DFT results

compound & symmetry & method & computed energy gap [eV] \\
\hline
InSbSe2Te & R3m & HSE03 & 0.47 \\